formula, symmetry, theory, B_0 [GPa]
CeAlBO5, C2/c, r2SCAN meta-GGA, 196
InPCl8, I-4, r²SCAN+rVV10, 9